First-principles data

| crystal | symmetry | case | theory | result |
|---|---|---|---|---|
| WAlO4 | C2/m | Fe substituting for Al, 1 in 8 | PBEsol+DMFT | maximum dynamically screened moment of a d shell in the paramagnetic state 4.557 μB; largest instantaneous d-shell moment m_inst 4.607 μB |
| Cr₂AuSe₄ | Fd3̄m | P substituting for Se, dopant: P, 6.25% | PBEsol+DMFT | maximum dynamically screened moment of a d shell in the paramagnetic state 3.115 μB; largest instantaneous d-shell moment m_inst 3.361 μB |
| CaCo2Si2 | I4/mmm | - | PBEsol+DMFT | maximum dynamically screened moment of a d shell in the paramagnetic state 0.079 μB; largest instantaneous d-shell moment m_inst 1.347 μB; quasi-particle mass in units of the bare band mass 1.206 |
| Fe₅Co₆In | C2/m | - | PBEsol+DMFT | maximum dynamically screened moment of a d shell in the paramagnetic state 2.518 μB; largest instantaneous d-shell moment m_inst 2.741 μB |
| CrRh8 | - | (100) film, about 8 Å thick ({110} on the underlying cubic axes), with Ir for the outermost Rh | PBEsol+DMFT | maximum dynamically screened moment of a d shell in the paramagnetic state 0.469 μB; largest instantaneous d-shell moment m_inst 2.147 μB; quasi-particle mass in units of the bare band mass 1.160 |
| 2H-WTe2 | P63/mmc | Ru substituting for W, 12.5% Ru | PBEsol+DMFT | maximum dynamically screened moment of a d shell in the paramagnetic state 0.000 μB; largest instantaneous d-shell moment m_inst 1.385 μB |
| Sc₂IrCo | Fm3̄m | - | PBEsol+DMFT | maximum dynamically screened moment of a d shell in the paramagnetic state 0.384 μB; largest instantaneous d-shell moment m_inst 1.461 μB; quasi-particle mass in units of the bare band mass 1.677 |
| 1T-VTe2 | P-3m1 | Sb substituting for V, 1 in 9 | PBEsol+DMFT | maximum dynamically screened moment of a d shell in the paramagnetic state 1.447 μB; largest instantaneous d-shell moment m_inst 2.284 μB |
| MnFe4PtNi4 | P4mm | - | PBEsol+DMFT | maximum dynamically screened moment of a d shell in the paramagnetic state 2.910 μB; largest instantaneous d-shell moment m_inst 3.238 μB |
| VSn3S6Se2 | P2/m | Ga substituting for Sn (site 2 of 3), 1 in 6 | PBEsol+DMFT | maximum dynamically screened moment of a d shell in the paramagnetic state 0.624 μB; largest instantaneous d-shell moment m_inst 1.838 μB |
| FeNi₂(101̄0) | P6̄2m | 5.9 Å thick film | PBEsol+DMFT | maximum dynamically screened moment of a d shell in the paramagnetic state 2.641 μB; largest instantaneous d-shell moment m_inst 2.818 μB |
| Mn₃Ir | Pm3̄m | neutral C interstitial defect, calculated in a cell of 32 atoms | PBEsol+DMFT | maximum dynamically screened moment of a d shell in the paramagnetic state 3.719 μB; largest instantaneous d-shell moment m_inst 3.856 μB |
| BaLaFeO₄(1 0 0) | I4mm | 9.4 Å thick film | PBEsol+DMFT | maximum dynamically screened moment of a d shell in the paramagnetic state 4.686 μB; largest instantaneous d-shell moment m_inst 4.715 μB |
| LiFeAs₂O₇ | C2 | - | PBEsol+DMFT | maximum dynamically screened moment of a d shell in the paramagnetic state 4.692 μB; largest instantaneous d-shell moment m_inst 4.720 μB |
| LiSr₂Fe₂N₃ | C2/c | neutral N vacancy defect (6-fold site), calculated in a cell of 32 atoms | PBEsol+DMFT | maximum dynamically screened moment of a d shell in the paramagnetic state 2.242 μB; largest instantaneous d-shell moment m_inst 2.600 μB |
| SrAgVTe₃ | P2₁/m | neutral vanadium vacancy defect, calculated in a cell of 24 atoms | PBEsol+DMFT | maximum dynamically screened moment of a d shell in the paramagnetic state 2.415 μB; largest instantaneous d-shell moment m_inst 2.756 μB |